Computed values

Calculations on the reaction O-H* + Ru(EtCp)2 → O-Ru(EtCp)* + EtCpH (Ru(EtCp)2 = bis(ethylcyclopentadienyl)ruthenium) at a full inhibitor layer of (dimethylamino)trimethylsilane (bound by SiMe3(NMe2) + H* → SiC3H9* + C2H7N; 2.5 per nm²) on α-cristobalite SiO₂(101) slab terminated by single silanols at a coverage of 4.9 nm⁻² (1.63 nm² of surface per supercell) with r²SCAN+rVV10 (remark: not checked against measurements; a higher saddle may lie on the way) yield a transition-state energy (relative to the separated reactants) of 3.02 eV and an activation barrier (from the adsorbed state) of 3.65 eV.